## tetragonal Sr2PdIn8 (space group P4/mmm)
r²SCAN results
free-carrier plasma energy without interband screening: 5.08 eV
unscreened plasma energy (minimum over polarisation directions): 4.14 eV
lowest bulk plasmon energy: 11.28 eV
localized surface plasmon resonance quality factor −ε_1/ε_2 at 633 nm: 1.1
solar absorptance of an opaque sample: 23 %
luminous transmittance of a 10 nm thick film: 21 %

## tetragonal Cu2Au4Al (space group I4/mmm)
r²SCAN results
free-carrier plasma energy without interband screening: 6.40 eV
unscreened plasma energy (minimum over polarisation directions): 6.11 eV
localized surface plasmon resonance quality factor −ε_1/ε_2 at 633 nm: 1.1
solar absorptance of an opaque sample: 27 %
luminous transmittance of a 10 nm thick film: 37 %
spectral width of the indefinite-permittivity range: 0.00 eV

## ScMgRuPd (space group P4mm)
r²SCAN results
free-carrier plasma energy without interband screening: 4.61 eV
unscreened plasma energy (minimum over polarisation directions): 4.16 eV
lowest bulk plasmon energy: 8.99 eV
localized surface plasmon resonance quality factor −ε_1/ε_2 at 633 nm: 0.51
solar absorptance of an opaque sample: 40 %
luminous transmittance of a 10 nm thick film: 34 %

## orthorhombic YMg5Pd (space group Cmcm)
r²SCAN results
free-carrier plasma energy without interband screening: 4.20 eV
unscreened plasma energy (minimum over polarisation directions): 3.21 eV
lowest bulk plasmon energy: 11.16 eV
localized surface plasmon resonance quality factor −ε_1/ε_2 at 633 nm: 0.97
solar absorptance of an opaque sample: 25 %
luminous transmittance of a 10 nm thick film: 26 %

## monoclinic Y4TeSe2S (space group P2/m)
r²SCAN results
free-carrier plasma energy without interband screening: 3.25 eV
unscreened plasma energy (minimum over polarisation directions): 2.07 eV
lowest bulk plasmon energy: 16.77 eV
localized surface plasmon resonance quality factor −ε_1/ε_2 at 633 nm: 0.72
solar absorptance of an opaque sample: 44 %
luminous transmittance of a 10 nm thick film: 55 %

## rhombohedral Zr3Pd2Al7 (space group R-3m)
r²SCAN results
free-carrier plasma energy without interband screening: 3.15 eV
unscreened plasma energy (minimum over polarisation directions): 2.87 eV
lowest bulk plasmon energy: 16.53 eV
solar absorptance of an opaque sample: 45 %
luminous transmittance of a 10 nm thick film: 21 %
spectral width of the indefinite-permittivity range: 0.00 eV

## monoclinic Sr2PtAs2 (space group C2/m)
r2SCAN+rVV10 results
free-carrier plasma energy without interband screening: 2.60 eV
unscreened plasma energy (minimum over polarisation directions): 0.81 eV
lowest bulk plasmon energy: 13.53 eV
solar absorptance of an opaque sample: 60 %
luminous transmittance of a 10 nm thick film: 42 %
spectral width of the indefinite-permittivity range: 0.43 eV

## Sc2ZrNiAg2Al3 (space group Amm2)
r²SCAN results
free-carrier plasma energy without interband screening: 3.41 eV
unscreened plasma energy (minimum over polarisation directions): 2.93 eV
lowest bulk plasmon energy: 13.67 eV
localized surface plasmon resonance quality factor −ε_1/ε_2 at 633 nm: 0.13
solar absorptance of an opaque sample: 43 %
luminous transmittance of a 10 nm thick film: 27 %

## BaCuGa3 (space group Cmcm)
r²SCAN results
free-carrier plasma energy without interband screening: 4.92 eV
unscreened plasma energy (minimum over polarisation directions): 4.40 eV
lowest bulk plasmon energy: 11.73 eV
localized surface plasmon resonance quality factor −ε_1/ε_2 at 633 nm: 0.43
solar absorptance of an opaque sample: 38 %
luminous transmittance of a 10 nm thick film: 31 %

## tetragonal Co4NiRhIr2 (space group P4/mmm)
r²SCAN results
free-carrier plasma energy without interband screening: 5.88 eV
unscreened plasma energy (minimum over polarisation directions): 5.35 eV
lowest bulk plasmon energy: 21.82 eV
localized surface plasmon resonance quality factor −ε_1/ε_2 at 633 nm: 0.44
solar absorptance of an opaque sample: 29 %
luminous transmittance of a 10 nm thick film: 16 %

## hexagonal Ba2AuZnSn2 (space group P-6m2)
r²SCAN results
free-carrier plasma energy without interband screening: 3.02 eV
unscreened plasma energy (minimum over polarisation directions): 0.43 eV
lowest bulk plasmon energy: 10.06 eV
localized surface plasmon resonance quality factor −ε_1/ε_2 at 633 nm: 0.18
solar absorptance of an opaque sample: 53 %
luminous transmittance of a 10 nm thick film: 42 %

## Y3Au2Al7 (space group Cmmm)
r²SCAN results
free-carrier plasma energy without interband screening: 4.04 eV
unscreened plasma energy (minimum over polarisation directions): 2.38 eV
lowest bulk plasmon energy: 13.99 eV
solar absorptance of an opaque sample: 42 %
luminous transmittance of a 10 nm thick film: 24 %
spectral width of the indefinite-permittivity range: 0.00 eV